First-principles data

We ran r2SCAN + SOC on electrons in Sr3ZnNb2O9 [P-3m1] and found that its thermopower at 300 K for a doping level of 1e+18 cm⁻³ is -491 uV/K, its thermopower at 300 K for a doping level of 1e+19 cm⁻³ is -297 uV/K, its thermopower at 300 K for a doping level of 1e+20 cm⁻³ is -139 uV/K and its thermopower at 300 K for a doping level of 1e+21 cm⁻³ is -92 uV/K.

We ran HSE06 + SOC on holes in δ-K3AlF6 (remark: The holes are so heavy that they may hop rather than move in bands, which the calculation assumes) and found that its thermopower at 300 K for a doping level of 1e+18 cm⁻³ is 849 uV/K, its thermopower at 300 K for a doping level of 1e+19 cm⁻³ is 651 uV/K, its thermopower at 300 K for a doping level of 1e+20 cm⁻³ is 452 uV/K and its thermopower at 300 K for a doping level of 1e+21 cm⁻³ is 254 uV/K.

We ran HSE06 + SOC on holes in Zn2AlO2N [Cmc2_1] and found that its thermopower at 300 K for a doping level of 1e+18 cm⁻³ is 582 uV/K, its thermopower at 300 K for a doping level of 1e+19 cm⁻³ is 385 uV/K, its thermopower at 300 K for a doping level of 1e+20 cm⁻³ is 197 uV/K and its thermopower at 300 K for a doping level of 1e+21 cm⁻³ is 85 uV/K.

When electrons in Sc2GeSe4 [Fd-3m] is calculated with r2SCAN + SOC (remark: The undoped crystal's own electrons and holes change the coefficient by 10 μV/K or more up to 10¹⁸ per cm³ at 600 K and up to 10¹⁹ at 900 K, and the second set's often at heavier doping and lower temperature too. Those values, of which some even have their sign reversed, hang on the gap, and on giving electrons and holes the same relaxation time. r2SCAN usually makes a gap too narrow. HSE06 gives these bands a gap of 1.19 eV), the thermopower at 300 K for a doping level of 1e+18 cm⁻³ is -580 uV/K, the thermopower at 300 K for a doping level of 1e+19 cm⁻³ is -387 uV/K, the thermopower at 300 K for a doping level of 1e+20 cm⁻³ is -225 uV/K and the thermopower at 300 K for a doping level of 1e+21 cm⁻³ is -89 uV/K.

When electrons in Cs2In3 [I4/mmm] is calculated with HSE06 + SOC, the thermopower at 300 K for a doping level of 1e+18 cm⁻³ is -305 uV/K, the thermopower at 300 K for a doping level of 1e+19 cm⁻³ is -177 uV/K, the thermopower at 300 K for a doping level of 1e+20 cm⁻³ is -48 uV/K and the thermopower at 300 K for a doping level of 1e+21 cm⁻³ is -26 uV/K.

We ran HSE06 + SOC on electrons in As2Te5 [C2/m] and found that its thermopower at 300 K for a doping level of 1e+18 cm⁻³ is 23 uV/K, its thermopower at 300 K for a doping level of 1e+19 cm⁻³ is 9 uV/K, its thermopower at 300 K for a doping level of 1e+20 cm⁻³ is -68 uV/K and its thermopower at 300 K for a doping level of 1e+21 cm⁻³ is -22 uV/K.

When holes in Li4Ta3NbO12 [R3] is calculated with r2SCAN + SOC, the thermopower at 300 K for a doping level of 1e+18 cm⁻³ is 727 uV/K, the thermopower at 300 K for a doping level of 1e+19 cm⁻³ is 530 uV/K, the thermopower at 300 K for a doping level of 1e+20 cm⁻³ is 338 uV/K and the thermopower at 300 K for a doping level of 1e+21 cm⁻³ is 178 uV/K.

When electrons in Li3YBi2 [P-3m1] is calculated with HSE06 + SOC, the thermopower at 300 K for a doping level of 1e+18 cm⁻³ is -19 uV/K, the thermopower at 300 K for a doping level of 1e+19 cm⁻³ is -20 uV/K, the thermopower at 300 K for a doping level of 1e+20 cm⁻³ is -27 uV/K and the thermopower at 300 K for a doping level of 1e+21 cm⁻³ is -40 uV/K.

We ran HSE06 + SOC on holes in Mg2Nb2O7 [P-1] and found that its thermopower at 300 K for a doping level of 1e+18 cm⁻³ is 673 uV/K, its thermopower at 300 K for a doping level of 1e+19 cm⁻³ is 475 uV/K, its thermopower at 300 K for a doping level of 1e+20 cm⁻³ is 282 uV/K and its thermopower at 300 K for a doping level of 1e+21 cm⁻³ is 126 uV/K.

When electrons in SnWO4 [P2_1/c] is calculated with r2SCAN + SOC, the thermopower at 300 K for a doping level of 1e+18 cm⁻³ is -686 uV/K, the thermopower at 300 K for a doping level of 1e+19 cm⁻³ is -487 uV/K, the thermopower at 300 K for a doping level of 1e+20 cm⁻³ is -290 uV/K and the thermopower at 300 K for a doping level of 1e+21 cm⁻³ is -99 uV/K.

We ran r2SCAN + SOC on electrons in C12H12Br2CdN2O2 [P-1] and found that its thermopower at 300 K for a doping level of 1e+18 cm⁻³ is -613 uV/K, its thermopower at 300 K for a doping level of 1e+19 cm⁻³ is -416 uV/K, its thermopower at 300 K for a doping level of 1e+20 cm⁻³ is -225 uV/K and its thermopower at 300 K for a doping level of 1e+21 cm⁻³ is -57 uV/K.

When holes in Ba2SrO3 [P-3m1] is calculated with r2SCAN + SOC, the thermopower at 300 K for a doping level of 1e+18 cm⁻³ is 723 uV/K, the thermopower at 300 K for a doping level of 1e+19 cm⁻³ is 525 uV/K, the thermopower at 300 K for a doping level of 1e+20 cm⁻³ is 330 uV/K and the thermopower at 300 K for a doping level of 1e+21 cm⁻³ is 156 uV/K.

When electrons in Mg3(BO3)2 [Pnnm] is calculated with HSE06 + SOC, the thermopower at 300 K for a doping level of 1e+18 cm⁻³ is -392 uV/K, the thermopower at 300 K for a doping level of 1e+19 cm⁻³ is -203 uV/K and the thermopower at 300 K for a doping level of 1e+20 cm⁻³ is -62 uV/K.

When electrons in SrBiO3 [P21/c] is calculated with HSE06 + SOC, the thermopower at 300 K for a doping level of 1e+18 cm⁻³ is -366 uV/K, the thermopower at 300 K for a doping level of 1e+19 cm⁻³ is -181 uV/K, the thermopower at 300 K for a doping level of 1e+20 cm⁻³ is -71 uV/K and the thermopower at 300 K for a doping level of 1e+21 cm⁻³ is -33 uV/K.

We ran HSE06 + SOC on holes in LiCdBO3 [P-1] and found that its thermopower at 300 K for a doping level of 1e+18 cm⁻³ is 770 uV/K, its thermopower at 300 K for a doping level of 1e+19 cm⁻³ is 572 uV/K, its thermopower at 300 K for a doping level of 1e+20 cm⁻³ is 374 uV/K and its thermopower at 300 K for a doping level of 1e+21 cm⁻³ is 182 uV/K.

We ran r2SCAN + SOC on electrons in Ca3GeO [Pnma] (remark: The undoped crystal's own electrons and holes change the coefficient by 10 μV/K or more up to 10¹⁸ per cm³ at 600 K and up to 10¹⁹ at 900 K, and the second set's often at heavier doping and lower temperature too. Those values hang on the gap, and on giving electrons and holes the same relaxation time. r2SCAN usually makes a gap too narrow. HSE06 gives these bands a gap of 0.65 eV) and found that its thermopower at 300 K for a doping level of 1e+18 cm⁻³ is -363 uV/K, its thermopower at 300 K for a doping level of 1e+19 cm⁻³ is -180 uV/K and its thermopower at 300 K for a doping level of 1e+20 cm⁻³ is -62 uV/K.